DFT results

- rhombohedral AlCd3ScO6 (R3m): GW (G0W0@PBEsol) calculated smallest direct gap 1.878 eV
- orthorhombic BiLiRb2 (Cmcm), +2% biaxial strain parallel to (001): DFT (LDA) calculated smallest direct gap 0.536 eV
- ZnTeO4 (P2/c): DFT-r2SCAN calculated smallest direct gap 1.867 eV
- KNbO2 (R3m): M06-SX calculated smallest direct gap 2.694 eV
- K2GeBr4 (C2/m): DFT-HSE06 calculated smallest direct gap 3.385 eV
- monoclinic PbCO2Cl (C2/m), +2% biaxial strain parallel to (010): DFT-PBEsol calculated smallest direct gap 2.983 eV
- SeO2 (P42/mbc), +1.5% shear strain between [110] and [001]: DFT-r2SCAN calculated smallest direct gap 4.314 eV
- rhombohedral ordered In0.6Al0.4As (R3m), under 4 GPa: WC calculated smallest direct gap 0.376 eV
- rhombohedral In7PAs6 (R3m), -2% [11-20] uniaxial strain: HISS calculated smallest direct gap 0.858 eV, energy relative to the unstrained cell 3.259 meV/atom, uniaxial stress, positive in tension -1.917 GPa
- SrSn2S3 (I4/mmm), on the lattice of CaSn2S3: DFT-r2SCAN (remark: doubtful) calculated smallest direct gap 0.160 eV
- Al7As4Sb3 (R3m): DFT-HSE06 calculated smallest direct gap 1.229 eV
- tetragonal Hg2LiBSe4 (I-4), -3% biaxial strain parallel to (001): DFT-HSE06 calculated smallest direct gap 1.786 eV, energy relative to the unstrained cell 10.30 meV/atom, mean in-plane stress, positive in tension -2.495 GPa